Computed values

Calculations on a surface Co atom (bonded to 9 Co, and to Al and Cl of the adsorbate; 0.1 Å above the adsorbate-free surface's top heavy atom) beside the adsorbed product of the step AlCl3 → AlCl2* + Cl* on clean Co(0001) surface (coverage 1.19 per nm²) with PBEsol ΔSCF on r2SCAN+rVV10 geometries (remark: its lab check passed, but had no case like this; the product may have lower forms; about the mean of a spin-split line) yield a Co 2p3/2 chemical shift referenced to the substrate's own Co 2p3/2 line of -0.23 eV.

With ωB97M-V/C-PCM//B3LYP-D4, we obtain for the aqueous cleavage of the Si-Ge bond of SiH(GeH3)F-GeH3 (a cluster model of SiGe) by HF (3 further explicit waters, etchant at 1 mol/L, associative path) (remark: this method missed its lab check; ωB97M-V's barriers for Ge and SiGe are far above those from measured etch rates) a Gibbs free energy of activation ΔG‡ at 25 °C for the greatest climb from the reactants or any previously reached minimum of 89.0 kJ/mol and a log10 of the per-bond transition state theory rate in s⁻¹ at 25 °C in 1 M etchant of -2.8.

With G0W0@ωB97X-D3(BJ)//ωB97X-D3(BJ), we obtain for gaseous MnCp(CO)(PH3) (name: carbonyl(cyclopentadienyl)(phosphine)manganese) (remark: not checked against measurements; a ground state's spin is unsure) a vertical ionization energy from occupied level 7 (counted from the HOMO, degenerate levels as one) of 8.9 eV, a vertical ionization energy from occupied level 8 (counted from the HOMO, degenerate levels as one) of 9.0 eV, a vertical ionization energy from occupied level 9 (counted from the HOMO, degenerate levels as one) of 9.4 eV, a vertical ionization energy from occupied level 10 (counted from the HOMO, degenerate levels as one) of 11.4 eV, a vertical ionization energy from occupied level 11 (counted from the HOMO, degenerate levels as one) of 11.6 eV and a vertical ionization energy from occupied level 12 (counted from the HOMO, degenerate levels as one) of 12.8 eV.

Calculations on a Ga atom (bonded to 4 O; 3.96 Å from the defect) at interstitial H (charge -1; as a hydroxyl; nearest metals Ga at 2.4 Å, Ga at 2.4 Å, Ga at 2.6 Å, Ga at 2.9 Å and Ga at 3.0 Å) in amorphous Ga-Zn oxide (Ga:Zn = 2:1) with r2SCAN (remark: not checked against measurements; a learned potential made the glass; metals trap two of the electrons; includes a lasting rearrangement of the glass; without the cell's charged background, about 0.2 eV higher per unit of positive charge; with the core hole its sign may differ) yield an initial-state ΔBE(Ga 1s) vs. the Ga mean in the defect-free film of 0.27 eV and a defect-induced initial-state shift in the Ga 1s binding energy of the same atom of -0.02 eV.

Calculations on a Re substitutional on Si in alpha-quartz SiO₂ [P3₂21, #154] (charge 0, spin 1/2, about C2 symmetry) with DD-PBE0 on HSE06 geometries yield a total spin population on the O atoms of 0.23 electrons, a total spin population on the Re atoms of 0.76 electrons and a total spin population on the Si atoms of 0.02 electrons.

With r2SCAN, we obtain for the N self-interstitial adjacent to a Sc substitutional on Al in AlN (charge -1) (remark: such values missed their lab check) an initial-state chemical shift of the nitrogen 1s binding energy for one atom 1.0 Å from the centre of the defect, referenced to the perfect lattice of -0.72 eV, an initial-state chemical shift of the nitrogen 1s binding energy for one atom 1.5 Å from the centre of the defect, referenced to the perfect lattice of -0.72 eV, an initial-state N 1s BE shift vs. pristine bulk (one atom at 2.4 Å from the defect center, lower-valued of 2 distinct environments there) of -1.06 eV, an initial-state N 1s core-level binding energy shift relative to the pristine crystal for an atom 2.4 Å from the defect center (higher value of 2 inequivalent site types at that distance) of -0.92 eV, an initial-state chemical shift of the nitrogen 1s binding energy for one atom 2.9 Å from the centre of the defect, referenced to the perfect lattice of -1.06 eV and an initial-state N 1s BE shift vs. pristine bulk (one atom at 3.1 Å from the defect center, lower-valued of 2 distinct environments there) of -0.87 eV.

With PW6B95-D3(BJ)//ωB97X-D3(BJ), we obtain for the gas-phase protolysis Ir(CH2CHCHCH2)Cp + N2H4 → Ir(CH2CHCHCH2)(NH2NH) + CpH (remark: the same calculation in ωB97M-V missed its lab check on transition metals' reaction enthalpies) an enthalpy change of the reaction at 298 K of 153.6 kJ/mol.

With collision-limit rate theory on r2SCAN-D4//ωB97X-D3(BJ), we obtain for the gas-phase formation of MoH₄Cl and AlH₂Cl from MoH₃Cl₂ and AlH₃ via ligand exchange (remark: not checked against measurements; no saddle was found, and the real rate may be far lower; the pair may lose H2 instead; one step's saddle wasn't found in DFT; the pair may be trapped as a complex) a log10 of an upper limit on the rate constant (cm³ molecule⁻¹ s⁻¹) at 100 °C in the high-pressure limit of -9.4, a log10 of an upper limit on the rate constant (cm³ molecule⁻¹ s⁻¹) at 200 °C in the high-pressure limit of -9.3, a log10 of an upper limit on the rate constant (cm³ molecule⁻¹ s⁻¹) at 300 °C in the high-pressure limit of -9.3 and a log10 of an upper limit on the rate constant (cm³ molecule⁻¹ s⁻¹) at 400 °C in the high-pressure limit of -9.3.

With r2SCAN on HSE06 geometries, we obtain for a Ti substitutional on Hf adjacent to a Sc substitutional on Hf in polar orthorhombic HfO₂ [Pca2₁, #29] (charge 0, spin 1/2, about C1 symmetry, nucleus: Sc with 7 O at 2.05 to 2.38 Å, part of the defect, 2.38 Å from the atom with the most spin) (remark: not checked against measurements; a lower, rearranged state exists; the electron may be partly the host's own) an e²qQ/h of ⁴⁵Sc of -24.7 MHz.

Calculations on the gas-phase protolysis Pt(CH3)3Cp + HI → Pt(CH3)3I + CpH with ωB97X-D3(BJ) yield a ΔSr(T = 298 K, P = 1 bar) of 35.6 J/(mol K) and a ΣZPE(products) − ΣZPE(reactants) of 9.6 kJ/mol.

With transition-state theory on rev-vdW-DF2//r2SCAN+rVV10, we obtain for the etch step (*N)2(*NH)Sn(NH2) + HF(g) + H2O(g) → (*N)2(*NH)SnF + H2O(g) + NH3(g) (HF replacing NH2, with H2O as the proton's relay; Sn in place of the reacting Si atom) on β-Si3N4(0001) with 6.0 NH2 and 6.0 NH per nm² (1.50 nm² cell) (remark: r2SCAN+rVV10 missed its lab check on barriers; a proton is already shared or passed in the adsorbed state; the products lie above the transition state) a log10 of the forward rate constant (s⁻¹) at 25 °C, starting from the adsorbed reactant of 7.0, a log10 of the forward rate constant (s⁻¹) at 250 °C, starting from the adsorbed reactant of 9.3 and a log10 of the forward rate constant (s⁻¹) at 600 °C, starting from the adsorbed reactant of 10.6.

With r2SCAN+rVV10//rev-vdW-DF2, we obtain for the dissociation step *RhCl(PF₃)₂ → *RhCl(PF₃) + *PF₃ on the (211) facet of Rh (remark: the same calculation in rev-vdW-DF2 missed its lab check; it probably has a faster way to split; no saddle, as the path falls straight to the products; the slab's lower magnetic state isn't used) an E_max of the proposed path vs. gas-phase reactant of -4.66 eV.

With rev-vdW-DF2, we obtain for 2% biaxially tensile-strained free-standing ML 2H-WS₂ containing one P_S defect a stable charge state at midgap Fermi level of -1 e.

With HSE06 ΔSCF on r2SCAN+rVV10 geometries, we obtain for a Pt atom (in C8H13Pt; bonded to 4 C, and to N and Ga of the surface) of reacted Pt(MeCp)Me3 (split into C8H13Pt (on Ga and N) and CH3 (on Ga)) on clean GaN(10-10) slab (coverage 1.01 per nm²) (remark: not checked against measurements; other products may be lower; less sure for a transition metal in a compound) a core-level Pt 4f7/2 binding-energy shift (relative to Pt bonded to 8 C in gaseous Pt(MeCp)Me3) of -1.15 eV.

Calculations on the etch step (*Ge)2(*GeH)Ge(SH) + HF(g) → (*Ge)2(*GeH)GeF + H2S(g) (HF replacing SH) on germanium (100)-(2×1) surface whose dimers each carry one SH and one H, with SH always on the same side of the row (at the Ge that starts bonded to S at 2.27, Ge at 2.45, Ge at 2.46 and Ge at 2.51 Å, whose 2.27 Å bond breaks, 1.28 nm² cell) with r2SCAN+rVV10 (remark: not checked against measurements) yield an adsorption energy ΔE_ads of the unreacted species (more negative = more strongly bound) of -0.51 eV, an overall reaction energy (isolated reactants to isolated products) of 0.14 eV, an energy of reaction from infinitely separated reactants to surface-bound products prior to desorption of -0.14 eV and an energy required to desorb the volatile reaction product of 0.28 eV.

Calculations on a Cu substitutional on Si in 3C-SiC (3C polytype, charge +1, spin 1, about C3v symmetry, nucleus: C with 4 Si at 1.89 Å, 4.73 Å from the atom with the most spin, mean of 3 alike) with DD-PBE0 on HSE06 geometries yield a carbon-13 contact hyperfine coupling of 3.23 MHz, a dipolar ¹³C hyperfine coupling constant T (A∥ = a_iso + 2T) of 1.56 MHz and a Voronoi spin population of the atom of 0.026 electrons.

Calculations on near-interface Zn_Hf in an a-HfO₂/a-InGa₃Zn₂O₈ stack (1.0 Å into the amorphous HfO2 from interface 1, at a site bonded to 5 O) with r2SCAN (remark: one site in one model; shallow levels aren't counted) yield a q(EF = E_VBM), a-InGa₃Zn₂O₈ of 0.00 e and a stable charge state with the Fermi level at the conduction band minimum of a-InGa₃Zn₂O₈ of -2 e.

Calculations on the gas-phase formation of Si(CH₃)₃(OCH₃) and Al(CH₃O)(CH₃)₂ from Si(CH₃)₂(OCH₃)₂ and Al(CH₃)₃ via ligand exchange with transition-state theory with Eckart tunneling on PW6B95-D3(BJ)//ωB97X-D3(BJ) (remark: not checked against measurements) yield a log10(k∞/cm³ molecule⁻¹ s⁻¹) at 100 °C of -22.0, a log10(k∞/cm³ molecule⁻¹ s⁻¹) at 200 °C of -20.8, a log10(k∞/cm³ molecule⁻¹ s⁻¹) at 300 °C of -20.0 and a log10(k∞/cm³ molecule⁻¹ s⁻¹) at 400 °C of -19.4.

With rev-vdW-DF2, we obtain for WSe2 [P63/mmc] (2H polytype, in shear on (10-10) along [-12-10], other stresses relaxed) (remark: not checked against measurements) an engineering shear strain γ at the ideal shear strength of 21 %.

Calculations on the complexation equilibrium [Pb(C₆H₄O₂)(H₂O)₂](aq) + C₆H₄O₂²⁻(aq) ⇌ [Pb(C₆H₄O₂)₂]²⁻(aq) + 2 H₂O (ligand, in any protonation state: catecholate) with PBE0-D3(BJ)/SMD//B3LYP-D4 with 12 explicit outer waters (remark: the same calculation in ωB97M-V/SMD missed its lab check; the method's mean absolute error on like measurements is 3.3 log units) yield a log K for binding at 25 °C of 6.5.

Calculations on an ordered monolayer of the carboxylic acid C3H6O2 (R-COOH → RCOO* + ½ H2, R = ethyl) on bare Al(111) with optB88-vdW on rev-vdW-DF2 geometries (remark: this kind of calculation missed its lab check) yield an energetically most favorable coverage on a per-molecule basis (out of 3.63, 4.15 and 4.84) of 4.84 molecules/nm².

With r2SCAN+rVV10, we obtain for one F atom on free-standing graphene with a single C vacancy whose 3 rim atoms are replaced by N (at the transition state for passing through) a distance to the membrane center plane of 0.24 Å, a QTAIM charge of F of -0.31 e, a local magnetic moment of F (PAW sphere) of 0.00 μB, a minimum guest-to-sheet fluorine–nitrogen distance r_min of 1.33 Å, a maximum atomic displacement Δr_max within the membrane of 0.86 Å and a sheet deformation energy of 2.02 eV.

Calculations on OOH adsorbed on Ru(0001) precovered with 9.8 CO per nm² (1.02 nm² cell) with r2SCAN+rVV10//rev-vdW-DF2 (remark: the same calculation in rev-vdW-DF2 missed its lab check on clean surfaces; an adsorbed state may be short-lived) yield a formation energy ΔEf with respect to gaseous H₂O and H₂ of 2.62 eV.

With HSE06 ΔSCF on r2SCAN geometries, we obtain for a Ga atom (neighbours O at 1.83, 1.90 and 1.92 Å; H at 1.59 Å; nearest metal In at 3.18 Å; 1.59 Å from the defect) at an O vacancy holding two H (charge +2; as one H on metal and a hydroxyl; the missing O was bonded to 1 In and 2 Ga; nearest metals Ga at 2.0 Å, Ga at 2.1 Å, In at 2.4 Å, In at 3.0 Å and Ga at 3.7 Å) in non-crystalline In-Ga oxide of metal composition In:Ga = 2:1 (remark: not checked against measurements; a learned potential made the glass; without the cell's charged background, about 0.2 eV higher per unit of positive charge) a Ga 2p XPS binding energy shift vs. the mean over Ga atoms in the defect-free film of 0.21 eV.